Simulation summary

Crystal & System & Theory & Remark & Result \\
\hline
amorphous In-Ga-Zn oxide (In:Ga:Zn = 1:1:4) & Zn atom (bonded to 4 O; 3.26 Å from the defect) at an O vacancy holding one H (charge +1; as H on metal; the missing O was bonded to 2 In and 2 Zn; nearest metals In at 1.9 Å, Zn at 2.0 Å, Zn at 2.2 Å, In at 3.0 Å and Ga at 3.0 Å) & DFT (r2SCAN) & such values missed their lab check; a learned potential made the glass & ⁶⁷Zn quadrupole coupling C_Q (eQV_zz/h) 38.8 MHz; η$_{Q}$ 0.43 \\
wurtzite GaN with Be on 4.17% of the cation sites and Hf on 4.17% of the cation sites & stress-free, one quasi-random Ga44Be2Hf2N48 cell, uniform polarization reversal through the layered hexagonal structure & DFT (PBEsol) & the same calculation in r2SCAN+rVV10 missed its lab check; real films switch at far lower fields & homogeneous-switching coercive field from the path's steepest slope, forward 33.6 MV/cm; intrinsic coercive field from the maximum slope of the switching path, backward 32.7 MV/cm \\